Calculated properties

Formula; Space group; Case; Functional; Remark; Surface energy [J/m2]
(010)-oriented orthorhombic MoW surface; Cmmm; slab thickness = 6.7 Å; EAM (force field); -; 2.38
LaSeBr; Pnma; (010) surface, 9.0 Å film; GGA-PBE; -; 0.11
(010)-oriented orthorhombic Al2CuCo surface; Pmc21; slab thickness = 10.2 Å; GGA-PBE; -; 1.58
(010)-oriented orthorhombic Zn3MgO4 surface; Amm2; slab thickness = 7.9 Å; WC; doubtful: it includes the strain energy of another functional's geometry; 2.90